First-principles data

formula, symmetry, theory, polycrystalline shear wave velocity [km s⁻¹], Debye temperature ΘD from the average sound velocity [K]
MnRh5Cu2, I4/mmm, PBEsol, 3.263, 462.8